DFT results

When K3CuO2 (space group P41212) is calculated with DFT-HSE06, the computed direct gap Eg^dir is 3.26 eV and the computed fundamental gap including spin–orbit effects is 3.24 eV.
We ran DFT-r2SCAN on InHg₂RbF₈ (space group P1̄) and found that its computed direct gap Eg^dir is 2.97 eV and its computed fundamental gap including spin–orbit effects is 2.56 eV.
We ran DFT-HSE06 on tremolite (Ca₂Mg₅Si₈O₂₄H₂) and found that its computed direct gap Eg^dir is 6.87 eV and its computed fundamental gap including spin–orbit effects is 6.87 eV.
When Li2ZrGeSe4 (space group P2/m) is calculated with DFT-HSE06, the computed direct gap Eg^dir is 0.72 eV, the computed fundamental gap including spin–orbit effects is 0.40 eV and the computed spin-orbit-corrected direct band-gap energy is 0.71 eV.
When SnSr₂SbAs (space group P2₁/m) is calculated with DFT-HSE06, the computed direct gap Eg^dir is 1.07 eV, the computed fundamental gap including spin–orbit effects is 0.66 eV and the computed spin-orbit-corrected direct band-gap energy is 1.03 eV.
When Ba2SrWO6 (space group C2/m) is calculated with DFT-HSE06, the computed direct gap Eg^dir is 4.45 eV, the computed fundamental gap including spin–orbit effects is 4.30 eV and the computed spin-orbit-corrected direct band-gap energy is 4.43 eV.
We ran DFT-HSE06 on Cs2Ni(NO3)4 (space group P-1) and found that its computed direct gap Eg^dir is 5.00 eV.
We ran DFT-HSE06 on KMnScTe3 (space group Cmcm) and found that its computed direct gap Eg^dir is 1.90 eV and its computed fundamental gap including spin–orbit effects is 1.69 eV.
When SrRbCsF₄ (space group I4mm) is calculated with DFT-r2SCAN, the computed direct gap Eg^dir is 6.32 eV.
We ran DFT-HSE06 on ZnNiTiO₉P₂ (space group Pnma) and found that its computed direct gap Eg^dir is 4.87 eV.
We ran DFT-HSE06 on GaAl₂P₃O₁₂ (space group C2) and found that its computed direct gap Eg^dir is 7.32 eV and its computed fundamental gap including spin–orbit effects is 7.21 eV.
We ran GW (G₀W₀@r²SCAN) on VAgF₆ (space group C2/m) and found that its computed direct gap Eg^dir is 2.12 eV, its quasiparticle renormalization factor Z at the VBM is 0.56, its Z_CBM is 0.58, its computed fundamental gap including spin–orbit effects is 2.04 eV and its computed spin-orbit-corrected direct band-gap energy is 2.07 eV.
We ran DFT-HSE06 on Bi₂ZnCaSr (space group Cmc2₁) and found that its computed direct gap Eg^dir is 0.42 eV and its computed fundamental gap including spin–orbit effects is 0.00 eV.
When AmRbTe₂ (space group R3̄m) is calculated with DFT-HSE06, the computed direct gap Eg^dir is 0.98 eV.
We ran DFT-HSE06 on Sr2MnO3F (space group P4/nmm) and found that its computed direct gap Eg^dir is 2.95 eV.
When UBi₂Tl₂S₆ (space group C2/m) is calculated with r²SCAN+rVV10, the computed direct gap Eg^dir is 1.02 eV and the computed fundamental gap including spin–orbit effects is 0.56 eV.